Computed values

DFT (r2SCAN) gives monoclinic Y6CSe2S3 (C2/m) a ΔH_f of -1.96 eV atom⁻¹.
DFT (r2SCAN) predicts that tetragonal V2Ni9Pt (P4/mmm) has a ΔH_f of -0.15 eV atom⁻¹.
DFT (r2SCAN) gives La2Rh2Ga (Immm) a ΔH_f of -0.82 eV atom⁻¹.
DFT (r2SCAN) predicts that YScCu (P-62m) has a ΔH_f of -0.17 eV atom⁻¹.
r2SCAN+rVV10 predicts that tetragonal Zn2SnSb2 (I4cm) has a ΔH_f of 0.04 eV atom⁻¹.
DFT (r2SCAN) gives orthorhombic Ba3AgAl4 (Pmmn) a ΔH_f of -0.25 eV atom⁻¹.
DFT (r2SCAN) gives orthorhombic Cu2NpIrO8 (Cmmm) a ΔH_f of -1.46 eV atom⁻¹.
DFT (r2SCAN) predicts that monoclinic Hf6Co2N (P21/c) has a ΔH_f of -0.59 eV atom⁻¹.
r2SCAN+rVV10 predicts that trigonal SrU2S6 (P-31m) has a ΔH_f of -1.72 eV atom⁻¹.
r2SCAN+rVV10 predicts that C11H7ClFN3O (Cc) has a ΔH_f of -0.16 eV atom⁻¹.
DFT (r2SCAN) gives NbRuPd2 (Pmma) a ΔH_f of -0.28 eV atom⁻¹.
r2SCAN+rVV10 predicts that triclinic C44H32 (P-1) has a ΔH_f of 0.10 eV atom⁻¹.